DFT results

Calculations on FeCo₄ (P3̄m1) with PET-OMat-S (machine-learned potential) yield a ΔEf of 0.03 eV atom⁻¹.

With DFT (r2SCAN), we obtain for substitutional Co on the Pd site (Co_Pd) in CaPd₂NiGa₄ (R3̄m) (substituted fraction x = 1/8) a cell length a of 4.162 angstrom, a c-axis length of 26.90 angstrom, an average distance from the dopant site to its 7 nearest neighbors of 2.435 angstrom and a change in cell volume per atom of -1.143 %.

With DFT (r2SCAN), we obtain for the (001) surface of Mg2Y6C (C2/m) (11.4 Å film) a WF of 3.80 eV.

Calculations on Ni3Sn-type Ti₃In with r2SCAN+SOC yield a DOS near EF (about ±0.4 eV) of 1.129 states/eV per atom.

With r2SCAN+D3(BJ)-ATM, we obtain for Mg2Zn3S3O2 (P1) (remark: doubtful) a hole conductivity effective mass (directional harmonic mean) of 0.738 m_0.

Calculations on Pd substituting for Sn (10-fold site) in Ni2AuSn4 (R-3m) (1 in 16) with DFT (PBEsol) yield a DOS near EF (about ±0.4 eV) of 0.392 states/eV per atom.

Calculations on Ag₂In(001) (Pnma) (t_film = 13.2 Å) with r2SCAN+D4 yield a surface energy of 1.05 J/m^2.

With vdW-DF2, we obtain for Sc₂Pt₁₁AuIn₂ (I4/mmm) a ΔEf of -0.65 eV atom⁻¹.

Calculations on substitutional Sb on the Sn site (Sb_Sn) in CaSnP₂O₈ (C2/m) (substituted fraction x = 1/4) with DD-r2SCANH (remark: doubtful) yield a theoretical widest band gap in the vicinity of the Fermi level of 3.126 eV.

Calculations on the (11-20) surface of HfNbCSn (P63mc) (8.1 Å film) with MACE-MPA-0 (machine-learned potential) yield a surface energy of 1.87 J/m^2.

With PBEsol+DMFT, we obtain for Co₅PdNi₆(010) (Cmmm) (t_film = 5.2 Å) a largest local d moment surviving at long times in the paramagnet of 1.885 μB and an instantaneous d-shell moment (maximum over sites) of 1.963 μB.

With DFT (PBEsol), we obtain for Al8AsP3Sb4 (R-3m) a ΔEf of -0.15 eV atom⁻¹.

Calculations on a (100) film of SrPdZnSn2 (about 9 Å thick (on the ordered crystal's own axes), with Au for the outermost Pd) with HSE12s+SOC yield a WF of 4.08 eV.

Calculations on In₆AlGa₃P₁₀ (C2) with DFT (LDA) yield a hole conductivity effective mass (directional harmonic mean) of 0.155 m_0.

Calculations on Mn₂ZnC (P6₃/mmc) with DFT (PBEsol) yield a cell length a of 2.811 angstrom and a c-axis length of 12.46 angstrom.

Calculations on neutral Sn on the Pd site (Sn_Pd) (site 4 of 5) in Pd₁₂Sn₃Bi (P4/mmm) (cell size N_atoms = 32) with DFT (r2SCAN) yield a mean outward relaxation of the nearest neighbours around the defect of 0.050 angstrom and a largest displacement of a host atom of 0.249 angstrom.

With DFT (LDA), we obtain for CsUAgSe3 (Cmcm) a DOS near EF (about ±0.4 eV) of 1.120 states/eV per atom, a spin polarization ratio near the Fermi energy of 98.70 % and a max. atomic spin moment ms of 1.913 μB.

Calculations on a neutral native S interstitial (Sᵢ) in CaCu₃S₃ (R3̄) (cell size N_atoms = 28) with DFT (r2SCAN) yield a largest displacement of a host atom of 0.579 angstrom.

Calculations on Cs3Rb2I5 (C2/m) with DFT (PBEsol) yield a bulk modulus K of 10 GPa.

With DFT (PBEsol), we obtain for Sc₃Rh(010) (Pnma) (t_film = 8.4 Å) a WF of 3.00 eV.

Calculations on potassium iododichloride (KICl₂) (P6₃/mmc) with DFT (PBEsol) yield a ΔEf of -1.20 eV atom⁻¹.

With DFT (PBEsol), we obtain for neutral Co on the Ir site (Co_Ir) in Ta₄IrCo (P4/mcc) (cell size N_atoms = 24) a DOS near EF (about ±0.4 eV) of 0.898 states/eV per atom.

With DFT (LDA), we obtain for ditin trioxide (Sn₂O₃) (R3̄) a median photon energy hν for optical transitions of 5.697 eV.

Calculations on YLuO₃(0001) (R3̄) (t_film = 9.9 Å) with DFT (r2SCAN) yield an ionization potential (IP) of 3.58 eV.